Simulation summary

At the HSE06-D3(BJ)//r²SCAN+rVV10 level, the reaction Mo(CO)3(cht·H)* + H2 → Mo(CO)2(cht·H)(H2)* + CO on methylated amorphous SiO2 (a model of SiOCH), with 2.8 Si-CH3 and 1.4 OH per nm², carrying the product of O-H* + Mo(cht)(CO)3 → O-Mo(CO)3(cht·H)* (1.45 nm² cell) (remark: not checked against measurements; an unconfirmed saddle; one patch of a glass that a learned potential made; the ligand could probably leave far faster unaided; the precursor's own reaction is doubtful; the slab may have a lower form) shows an activation barrier relative to the adsorbed state of 0.81 eV and an E_TS − E(separated reactants) of 0.72 eV. At the r²SCAN+rVV10 level, the reaction Ru(EtCp)2 → Ru(EtCp)* + EtCp* (Ru(EtCp)2 = bis(ethylcyclopentadienyl)ruthenium) on OH-terminated monoclinic HfO2(-111) (2.3 terminal and 2.3 bridging OH nm⁻²) (1.31 nm² cell) (remark: this method missed its lab check on barriers) shows an activation barrier relative to the adsorbed state of 2.67 eV and an E_TS − E(separated reactants) of 1.52 eV. According to r²SCAN+rVV10, the reaction C2H3O2* + H2 → AcOH + H* at a full inhibitor layer of acetic acid (bound by AcOH → C2H3O2* + ½ H2; 5.6 per nm²) on bare TiN(100) (1.78 nm² cell) (remark: this method missed its lab check on layers' densities and losses; a lower path may exist; the saddle may be that of another motion; the top comes before the co-reactant splits) has an activation barrier relative to the adsorbed state of 1.22 eV and an E_TS − E(separated reactants) of 1.11 eV. According to r²SCAN+rVV10, the reaction Ru(PhEt)(Et-chd·H)* + H2 → Ru(Et-chd·H)(H2)* + PhEt (with further changes of bonds) on β-Si3N4(0001) with 6.0 OH and 6.0 NH per nm², carrying the product of O-H* + Ru(PhEt)(Et-chd) → O-Ru(PhEt)(Et-chd·H)* (1.50 nm² cell) (remark: not checked against measurements; a lower path may exist; from a constrained structure, not a true saddle; the ligand could probably leave far faster unaided; the slab has a lower form) has an activation barrier relative to the adsorbed state of 1.00 eV and an E_TS − E(separated reactants) of 0.93 eV. At the rev-vdW-DF2//r²SCAN+rVV10 level, the reaction C4H3S* + H2 → thiophene + H* at a full inhibitor layer of thiophene (bound by thiophene → C4H3S* + ½ H2; 4.7 per nm²) on clean Cu(111) surface (1.48 nm² cell) (remark: r2SCAN+rVV10 missed its lab check on layers' densities and losses) shows an activation barrier relative to the adsorbed state of 1.13 eV, an E_TS − E(separated reactants) of 1.08 eV, a reaction energy from the separated reactants to the adsorbed products of -0.70 eV, a reaction energy between isolated reactants and isolated products of -0.08 eV, an annealed-surface reaction energy, separated reactants to separated products of -0.21 eV and a desorption energy E_des of the gas-phase product of 0.61 eV. At the optB88-vdW//r²SCAN+rVV10 level, the reaction Ru(EtCp)(dmpd) → Ru(EtCp)* + dmpd* (Ru(EtCp)(dmpd) = (2,4-dimethylpentadienyl)(ethylcyclopentadienyl)ruthenium) on bare c-TaN(100) (distorted) (1.54 nm² cell) (remark: r2SCAN+rVV10 missed its lab check on barriers; a higher saddle may lie on the way; a structure isn't fully relaxed; an unconfirmed saddle; crowded by its periodic images; its electronic state is in doubt; the adsorbed molecule has a nearly broken bond; the ideal slab's distortion is peculiar to this cell) shows an activation barrier relative to the adsorbed state of 1.83 eV. At the optB88-vdW//r²SCAN+rVV10 level, the reaction Ru(tmm)(CO)3 → Ru(tmm)(CO)2* + CO (Ru(tmm)(CO)3 = tricarbonyl(trimethylenemethane)ruthenium) on Si0.5Ge0.5(100) with OH on each dimer's Si and H on its Ge, on alternate sides of the row (1.22 nm² cell) (remark: r2SCAN+rVV10 missed its lab check on barriers; one random arrangement of the alloy) shows an activation barrier relative to the adsorbed state of 1.60 eV and an E_TS − E(separated reactants) of 0.87 eV. According to RPBE//r²SCAN+rVV10, the reaction C5H14NSi* + H2 → SiMe3(NMe2) + H* at a full inhibitor layer of (dimethylamino)trimethylsilane (bound by SiMe3(NMe2) → SiC5H14N* + ½ H2; 2.0 per nm²) on clean W(110) surface (1.48 nm² cell) (remark: r2SCAN+rVV10 missed its lab check on layers' densities and losses; the saddle may be that of another motion) has an activation barrier relative to the adsorbed state of 0.50 eV, an E_TS − E(separated reactants) of 0.54 eV and a highest energy barrier from a minimum lying on the path itself of 1.26 eV.